{"compound": "stibioclaudetite (SbAsO₃)", "space_group": "No. 14", "system": "O-site Cl, site 4e at 0.02 0.59 0.67, in the growth that favours it most", "method": "r2SCAN+rVV10 with HSE06 band edges", "remark": "further charges may be stable", "energy of formation for net charge +1 with the electron chemical potential at the VBM [eV]": -0.88, "energy of formation for net charge 0 with the electron chemical potential at the VBM [eV]": 2.50, "energy of formation for net charge -1 with the electron chemical potential at the VBM [eV]": 5.17}